Calculated properties

[GLLB-SC] KCdAs [P4/nmm]: calculated ΔE_g (smallest vertical gap minus band gap, GLLB-SC) = 0.00 eV